Simulation summary

An O atom (neighbours Ga at 1.85 Å (which has 4 O), Ga at 1.87 Å (4 O), Zn at 2.00 Å (3 O), Zn at 2.43 Å (4 O); 3.48 Å from the defect) at an O vacancy (charge 0; the missing O was bonded to 2 Ga and 1 Zn; nearest metals Ga at 1.4 Å, Zn at 1.8 Å, Ga at 2.1 Å, Ga at 3.3 Å and Zn at 3.3 Å) in amorphous Ga-Zn-O with Ga:Zn = 1:1 was studied in HSE06 ΔSCF on r²SCAN geometries (remark: not checked against measurements; a learned potential made the glass), where its O 1s XPS binding energy shift vs. the mean over O atoms in the defect-free film equals 0.24 eV.
The etch step Cl(g) → Cl (on the site's own Si), with the surface's Ge-Si (the named bond) parted (the first reaction of Cl• near the Si-Ge back bond of (*Ge)(*Si)SiCl2; once the site has reacted with 1 Cl2; Ge in place of one of the site's Si neighbours) on Si(100)-(2×1), with one Cl on each dimer atom (1.18 nm² cell) was studied in transition-state theory on RPBE//r²SCAN+rVV10 (remark: r2SCAN+rVV10 missed its lab check on barriers; another bond may react more easily; includes the strain of a crowded layer; semilocal DFT tends to lower or remove radicals' barriers; the path was followed in a higher electronic state; the saddle may be that of another motion), where its log10 of the first-order rate constant in s⁻¹ for reaction of the adsorbed reactant at 25 °C equals 6.8 and its log10 of the first-order rate constant in s⁻¹ for reaction of the adsorbed reactant at 250 °C equals 9.1.
rhombohedral LaNi2Si (R-3m) was studied in RPBE (remark: not checked against measurements), where its electron-phonon coupling strength λ equals 0.368, its a-axis transport EPC constant equals 0.357, its transport EPC constant λ_tr (c axis) equals 0.456 and its logarithmically averaged phonon energy ħω_log equals 14.2 meV.
Within optB88-vdW//rev-vdW-DF2, the reaction SiCl* → Cl* + Si* on Si-terminated tetragonal MoSi2(112) precovered with 4.8 Si per nm² (A = 1.24 nm²) (remark: not checked against measurements; an adsorbed state may be short-lived) is found to have a reaction energy at infinite separation of the adsorbed species of -0.09 eV.
gaseous ZnEt(CF3)⁻ (doublet, anion of: ethyl(trifluoromethyl)zinc) was studied in ωB97X-D3(BJ), where its zero-point energy equals 2.059 eV.
An O atom (bonded to 1 In and 3 Zn; 3.32 Å from the defect) at an O vacancy holding one H (charge -1; as H on metal; the missing O was bonded to 2 In and 1 Zn; nearest metals In at 2.0 Å, In at 2.1 Å, Zn at 2.7 Å, Zn at 3.5 Å and In at 3.6 Å) in amorphous InGaZnO4 of low density (5.53 g/cm³) was studied in r²SCAN (remark: such values missed their lab check; a learned potential made the glass; it may ionize in a larger cell; metals trap two of the electrons, and in HSE06 such forms are almost never as stable as charge +1), where its ¹⁷O C_Q equals 2.12 MHz and its EFG asymmetry parameter η equals 0.42.
Within RPBE//r²SCAN+rVV10, the reaction GeH2* → Ge* + H2(g) (elimination from an adsorbed fragment; the group's H leaves with one of its own H atoms) bridging neighbouring atoms of two dimers in one row (Ge and Ge) on otherwise bare Si(001)-2×1 with a single-atomic-layer Ge termination (surface supercell of 2.36 nm²) (remark: not checked against measurements; other bonds change too; the surface rearranged as it relaxed) is found to have a reaction energy including product desorption of -0.07 eV, a reaction energy with products still adsorbed of -0.05 eV and an energy cost of desorbing the gaseous product from the surface of -0.01 eV.
the gas-phase dissociation CHFClI → CHClI + F was studied in r²SCAN-D4//ωB97X-D3(BJ) (remark: not checked against measurements), where its bond cleavage energy at 0 K equals 4.41 eV.
Within r²SCAN on r²SCAN+rVV10 geometries, a surface O atom (bonded to H and 2 Al, and to Zn of the adsorbate; donating 2 H bonds to O; level with the adsorbate-free surface's top heavy atom) beside intact adsorbed ZnEt2 on (0001)-oriented α-Al2O3 with its surface hydroxylated to 15.3 bridging OH per nm² (surface coverage 0.73 nm⁻²) is found to have a Bader charge on O in the ground state of -1.49 e and a QTAIM charge of O in the presence of the core hole, including the hole's charge of -0.93 e.
the reaction [Ag(H2O)5]⁺ + C3H4N2 ⇌ [Ag(C3H4N2)(H2O)3]⁺ + 2 H2O in water (ligand, in any protonation state: pyrazole) was studied in LC-ωPBE-D3(BJ)/SMD//B3LYP-D4 with no outer waters (remark: the same calculation in ωB97M-V/SMD missed its lab check; the method's mean absolute error on like measurements is 8.8 log units; a structure keeps a stray imaginary mode), where its base-10 logarithm of the binding constant K at 25 °C equals 4.7.
An O vacancy defect in bixbyite In2O3 (Ia-3) (spin-polarized, total moment 0 μB at charge state +2 and 1 μB at charge state +1) was studied in HISS (remark: such values missed their lab check), where its vertical defect-to-conduction-band transition energy, initial charge +1 equals 1.12 eV.
the dissociation of adsorbed CH2CC to adsorbed CH2C and C on the Ru/Si termination of CsCl-type RuSi(110) was studied in harmonic transition-state theory on optB88-vdW//rev-vdW-DF2 (remark: the same calculation in rev-vdW-DF2 missed its lab check on barriers), where its log10 of the forward rate constant in s⁻¹ at 200 °C equals -4.2, its log10 of the forward rate constant in s⁻¹ at 300 °C equals -1.3, its log10 of the forward rate constant in s⁻¹ at 400 °C equals 0.7 and its log10 k_b (s⁻¹ per site, unit coverages) at 300 °C equals 0.5.
the gas-phase dissociative electron attachment e⁻ + Zr(OMe)4(CO) → Zr(OMe)3(CO)⁻ + OCH3 was studied in B2GP-PLYP-D3(BJ)//ωB97X-D3(BJ) (remark: not checked against measurements), where its 0 K thermochemical limit for the reaction equals 3.67 eV.
Interstitial Ru in monoclinic HfO2 (P21/c) (charge -1, spin 1/2, about C1 symmetry) was studied in HSE06 (remark: this charge is never the stable one), where its integrated spin density summed over all Hf sites equals -0.01 electrons, its integrated spin density summed over all O sites equals 0.17 electrons and its integrated spin density summed over all Ru sites equals 0.85 electrons.
A Ga atom (bonded to 5 O; 2.44 Å from the defect) at an O vacancy holding two H (charge +2; as one H on metal and a hydroxyl; the missing O was bonded to 4 Ga; nearest metals Ga at 1.8 Å, Ga at 2.0 Å, Ga at 2.2 Å, Ga at 2.2 Å and Ga at 3.3 Å) in amorphous In-Ga oxide (In:Ga = 1:2) was studied in HSE06 on r²SCAN geometries (remark: such values missed their lab check; a learned potential made the glass), where its ⁷¹Ga NMR quadrupolar coupling parameter C_Q equals 18.8 MHz.
Within rev-vdW-DF2//r²SCAN+rVV10, AlCl3 adsorbed on amorphous SiO2 (F: 4.1 nm⁻²) (molecularly adsorbed at 0.69 per nm²) (remark: not checked against measurements; one small patch, and a learned potential made the glass; the surface is metastable, as it has a lower form) is found to have an adsorption energy using one-half the total energy of free Al2Cl6 as the zero of -0.07 eV.
Within PBEsol, BaTiO3 (perovskite) ((111) film at +2% biaxial strain, space group Cm, pseudocubic axes a ≤ b ≤ c) (remark: not checked against measurements; the cell is polar, so this may be a frozen ferroelectric's response) is found to have an ionic polarization calculated from formal charges of 29.1 μC/cm².
Ta(NH3)Br on N-terminated ε-TaN(10-11) was studied in rev-vdW-DF2, where its smallest bond length between Ta of the adsorbate and N of the surface equals 2.03 Å, its shortest adsorbate-surface Ta-Ta bond length equals 2.84 Å, its tantalum–bromine bond length in the adsorbate equals 2.51 Å, its tantalum–nitrogen bond length in the adsorbate equals 2.30 Å and its nitrogen–hydrogen bond length in the adsorbate equals 1.03 Å.
One impact of a neutral 15 eV He atom on clean W(100) surface (incident at 90° to the surface plane, undeflected path 1.45 and 1.35 Å from W atoms at the top and 1.5 Å below it, respectively, target temperature 0 K, depth increasing inward from the highest host atom) was studied in r²SCAN molecular dynamics (remark: one trajectory, not a mean), where its instantaneous projectile kinetic energy (t = 243.2 fs) equals 0.64 eV.
An O atom (neighbours In at 2.01 Å (which has 5 O), In at 2.12 Å (4 O), In at 2.15 Å (6 O); 3.02 Å from the defect) at an O vacancy (charge 0; the missing O was bonded to 3 In and 1 Ga; nearest metals In at 1.8 Å, Ga at 1.9 Å, In at 2.6 Å, In at 3.4 Å and In at 3.6 Å) in amorphous In-Ga-Zn-O (In:Ga:Zn = 2:1:1) was studied in LAK ΔSCF on r²SCAN geometries (remark: not checked against measurements; a learned potential made the glass), where its O 1s XPS binding energy shift vs. the mean over O atoms in the defect-free film equals -0.61 eV.
Ta_2 cluster on TiN(111) with NH at 100% of the next-layer N sites (most stable isomer identified, with any surface reaction) was studied in r²SCAN+rVV10 (remark: it reacts with the surface, and a lower structure may well be missing; an idealized termination), where its minimum Ta-Ta interatomic distance in the cluster equals 2.85 Å, its shortest interatomic distance to H in the surface equals 1.84 Å, its cluster charge by Bader (QTAIM) partitioning equals 3.79 e, its net Hirshfeld spin moment of the cluster equals 0.4 μB and its E_adh (vs. isolated cluster at its as-adsorbed geometry, positive if bound) equals 13.09 eV.
anatase TiO2 with 1 Ti replaced by Sn in a supercell of 8 formula units ((101)-oriented film under 0% biaxial strain, space group P-42m) was studied in r²SCAN+rVV10 (remark: not checked against measurements), where its energy of the strained cell relative to the stress-free cell equals 0.0 meV per formula unit and its mean biaxial stress (negative if compressive) equals 0.0 GPa.
A Si atom (in C3H9Si; bonded to 3 C, and to Al of the surface) of the adsorbed product of the step SiMe3(NMe2) → SiMe3* + NMe2* on clean Al(111) surface (surface coverage 0.91 nm⁻²) was studied in r²SCAN ΔSCF on r²SCAN+rVV10 geometries (remark: not checked against measurements; the product may have lower forms), where its core-level Si 2p3/2 binding-energy shift (relative to Si bonded to N and 3 C in gaseous SiMe3(NMe2), after adding the adsorbate-free surface's work function) equals -2.50 eV, its initial-state part of the Si 2p3/2 shift (relative to Si bonded to N and 3 C in gaseous SiMe3(NMe2), after adding the adsorbate-free surface's work function) equals 0.27 eV and its final-state (screening) part of the Si 2p3/2 shift (relative to Si bonded to N and 3 C in gaseous SiMe3(NMe2), after adding the adsorbate-free surface's work function) equals -2.77 eV.
the gas-phase reaction Al(iPr)Cl2 → AlCl2 + iPr was studied in a collision-limit estimate on ωB97M(2)//PBE0-D3(BJ) (remark: not checked against measurements), where its maximum possible log10 k∞ at 200 °C, k∞ in s⁻¹ equals -15.1, its maximum possible log10 k∞ at 300 °C, k∞ in s⁻¹ equals -9.1 and its maximum possible log10 k∞ at 400 °C, k∞ in s⁻¹ equals -4.9.